Calculated properties

With DFT-r2SCAN, we obtain for a neutral niobium-site vacancy in tetragonal LuSi2NbO8 (space group I-4, no. 82) (cell size N_atoms = 48) a net spin magnetic moment per cell of 5 μ_B and a maximum local spin moment of 0.456 μ_B. Calculations on a nickel dopant on a lithium site in ilmenite-type LiNbO3 (space group R-3, no. 148) (1/8 substitution) with DFT-PBEsol yield a net spin magnetic moment per cell of 1 μ_B and a maximum local spin moment of 1.061 μ_B. Calculations on a titanium dopant on a scandium site (site 1 of 2) in rhombohedral ScGaO3 (space group R3, no. 146) (1/8 substitution) with r2SCAN+D3(BJ)-ATM yield a net spin magnetic moment per cell of 1 μ_B and a maximum local spin moment of 0.652 μ_B. With DFT-HSE06, we obtain for an antimony dopant on a tellurium site (site 2 of 2) in orthorhombic ordered PbSe0.5Te0.5 (space group Imma, no. 74) (12.5% Sb substitution) (remark: doubtful) a net spin magnetic moment per cell of 0.000 μ_B and a maximum local spin moment of 0.000 μ_B. Calculations on a cadmium dopant on an aluminum site (site 1 of 2) in rhombohedral Ba2AlTaO6 (space group R-3m, no. 166) (1/4 substitution) with HISS yield a net spin magnetic moment per cell of 1 μ_B. With DFT-r2SCAN, we obtain for a nitrogen dopant on an oxygen site (next to 3 Cr and 1 Fe) in rhombohedral MgFeCr3AlO8 (space group R3m, no. 160) (1/16 substitution) (remark: not the ground state) a net spin magnetic moment per cell of 27 μ_B. Calculations on a neutral Mn vacancy in CaMg2MnSe4 (space group Fmmm) (32-atom cell) with DFT-PBEsol yield a net spin magnetic moment per cell of 3 μ_B and a maximum local spin moment of 4.245 μ_B. With r2SCAN+rVV10, we obtain for a vanadium dopant on an aluminum site in beta1-Cu3Al (1/8 substitution) (remark: doubtful) a net spin magnetic moment per cell of 3.051 μ_B.